DFT results

optB88-vdW run on NiAl3(010) slab (Pnma), d_slab = 7.3 Å finished: WF = 3.70 eV
PBE run on bcc Ta(001) slab, d_slab = 8.3 Å finished: avg. NN distance r_NN = 2.784 angstrom, distance between the top and bottom atomic planes of the slab = 6.268 angstrom, separation of the closest pair of atoms = 2.757 angstrom
MACE-MPA-0 (machine-learned potential) run on CoMn(110) slab (Pm-3m), d_slab = 4.0 Å finished: surface energy γ = 1.98 J m⁻²
r2SCAN run on ZnSiO3 (Cm), neutral missing silicon atom (4-fold site), supercell of 30 atoms finished: net spin magnetic moment per cell = 4 Bohr magnetons, maximum spin magnetic moment on a single atom = 0.611 Bohr magnetons
r2SCAN run on TiGeSi(010) slab (Fdd2), d_slab = 6.5 Å finished: surface energy γ = 1.86 J m⁻²
LDA run on SnGeS2 (Pmc2_1), isolated sheet, 4 monolayers (remark: doubtful) finished: electron affinity (EA) = 3.58 eV
rSCAN run on GaB2N3 (Imm2), carbon substituting for nitrogen (3-fold site), substitution level 1/15 (remark: doubtful: it includes the strain energy of another functional's geometry) finished: substitutional energy = 3.91 eV
r2SCAN run on La4MgOS6 (P63mc), neutral Mg-on-La antisite (10-fold site), 24-atom cell (remark: doubtful) finished: net spin magnetic moment per cell = 0.407 Bohr magnetons, maximum spin magnetic moment on a single atom = 0.042 Bohr magnetons